Q: What does r2SCAN give for K2Zr6C3O6 in P-31m?
A: The incompressibility is 113 GPa.

Task: estimate the r2SCAN+rVV10 result for SrTaN2 in No. 11.
Answer: incompressibility 124 GPa

Q: What does r2SCAN give for Sc2Pd3Ga in No. 164?
A: The incompressibility is 132 GPa.

Q: What does r2SCAN give for KCaLaF6 in No. 63?
A: The incompressibility is 70 GPa.

Task: estimate the r2SCAN+rVV10 result for Ho7FeI12 in No. 148.
Answer: incompressibility 23 GPa

Task: estimate the r2SCAN+rVV10 result for BaAg2O2 in I41/amd.
Answer: incompressibility 72 GPa

Q: What does r2SCAN give for LiLa2CuO2Se2 in No. 115?
A: The incompressibility is 73 GPa.

Task: estimate the r2SCAN result for Sr4Ca9Cd4O17 in No. 123.
Answer: incompressibility 95 GPa

Task: estimate the r2SCAN result for Sc2ZrO5 in No. 63.
Answer: incompressibility 167 GPa

Q: What does r2SCAN+rVV10 give for Cu3S8 in No. 148?
A: The incompressibility is 68 GPa.

Task: estimate the r2SCAN+rVV10 result for ordered CdSn0.5Ge0.5As2 in No. 82.
Answer: incompressibility 61 GPa

Task: estimate the r2SCAN result for Mg2Zr3N5 in No. 12.
Answer: incompressibility 217 GPa

Task: estimate the r2SCAN result for LuScC in No. 146.
Answer: incompressibility 85 GPa

Q: What does r2SCAN+U give for Zn3Mn2Ta6O20 in No. 1?
A: The incompressibility is 144 GPa.

Q: What does r2SCAN give for Sc2GeN2 in P4/nmm?
A: The incompressibility is 78 GPa.

Q: What does r2SCAN give for Sc4Sb2O in No. 139?
A: The incompressibility is 90 GPa.

Task: estimate the r2SCAN result for TiGe2O4 in P42/mbc.
Answer: incompressibility 83 GPa

Task: estimate the r2SCAN+U result for Zn7OsW8O32 in No. 3.
Answer: incompressibility 171 GPa

Task: estimate the r2SCAN result for LaPd5In2 in No. 139.
Answer: incompressibility 120 GPa

Task: estimate the r2SCAN result for Pd3Se4 in No. 227.
Answer: incompressibility 96 GPa

Task: estimate the r2SCAN result for Ti5Ga3 in No. 193.
Answer: incompressibility 126 GPa

Q: What does r2SCAN give for Zr8CoNi3Pd4Sn8 in No. 119?
A: The incompressibility is 128 GPa.

Task: estimate the r2SCAN+U result for Ba6Mn5V2O3(PO4)(P2O7)5 in No. 1.
Answer: incompressibility 54 GPa

Task: estimate the r2SCAN result for TaIrSn in No. 131.
Answer: incompressibility 197 GPa